First-principles data

Task: estimate the RPBE ΔSCF on r2SCAN+rVV10 geometries result for a Ge atom (bonded to 4 Co of the surface) of reacted GeCl4 (split into Ge (on Co) and 4 × Cl (on Co)) on pristine Co(0001) (adsorbed at an areal density of 1.19/nm²) (remark: not checked against measurements; a 3p hole stands in for the 3d one; other products may be lower).
Answer: core-level Ge 3d5/2 binding-energy shift (relative to Ge bonded to 4 Cl in gaseous GeCl4, after adding the adsorbate-free surface's work function) -5.79 eV

Task: estimate the HSE06 ΔSCF on r2SCAN+rVV10 geometries result for a Ge atom (in GeH3O3; bonded to 2 H and O, and to O of the surface) of the adsorbed product of the step O-GeH3* + O3 → O-GeH2(OOOH)* (earlier: Ge2H6 binds at O-H and loses GeH3 as GeH4; GeH3 = germyl) on SiO₂(101) (α-cristobalite, single SiOH: 4.9 nm⁻²) (adsorbed at an areal density of 0.61/nm²) (remark: not checked against measurements; a 3p hole stands in for the 3d one; the product may have lower forms).
Answer: core-level Ge 3d5/2 binding-energy shift (relative to Ge bonded to 3 H and Ge in gaseous Ge2H6) 1.36 eV